First-principles data

Task: estimate the r2SCAN meta-GGA result for ScZr2Au [P4mm].
Answer: magnetization M 0.20 Bohr magnetons per atom

Task: estimate the r2SCAN+rVV10 result for Y7P3 [P63mc].
Answer: magnetization M 0.11 Bohr magnetons per atom

Task: estimate the r2SCAN meta-GGA result for Y2CrPt3Si4 [P-4m2].
Answer: magnetization M 0.00 Bohr magnetons per atom

Q: What does r2SCAN+U+rVV10 give for Rb3LiMn2Br9 [P-3m1]?
A: The magnetization M is 0.60 Bohr magnetons per atom.

Q: What does r2SCAN+U give for K2LiFeCl6 [Fm-3m]?
A: The magnetization M is 0.00 Bohr magnetons per atom.

Task: estimate the r2SCAN meta-GGA result for BaMg3Pt [Pm-3m].
Answer: magnetization M 0.07 Bohr magnetons per atom

Task: estimate the r2SCAN meta-GGA result for Y2Si [Pnma].
Answer: magnetization M 0.61 Bohr magnetons per atom

Task: estimate the r2SCAN meta-GGA result for LaFeP2 [P4/nmm].
Answer: magnetization M 0.00 Bohr magnetons per atom

Task: estimate the r2SCAN meta-GGA result for Cr2CoPt9 [P4/mmm].
Answer: magnetization M 0.00 Bohr magnetons per atom

Q: What does r2SCAN+U give for Ca2AlMoO6 [P21/c]?
A: The magnetization M is 0.10 Bohr magnetons per atom.

Task: estimate the r2SCAN meta-GGA result for Y5Ge2Sb [I4/mcm].
Answer: magnetization M 0.24 Bohr magnetons per atom

Q: What does r2SCAN+U give for Rb2Mn2(SO4)3 langbeinite?
A: The magnetization M is 0.00 Bohr magnetons per atom.

Task: estimate the r2SCAN meta-GGA result for La4Co3In16 [P4/mmm].
Answer: magnetization M 0.00 Bohr magnetons per atom

Q: What does r2SCAN+U give for ZnFeP2O7 [P21/c]?
A: The magnetization M is 0.00 Bohr magnetons per atom.

Q: What does r2SCAN+U give for K3Cr(CO3)(PO4) [P21/m]?
A: The magnetization M is 0.31 Bohr magnetons per atom.

Q: What does r2SCAN meta-GGA give for Ti7Zn2In3 [Fmmm]?
A: The magnetization M is 0.00 Bohr magnetons per atom.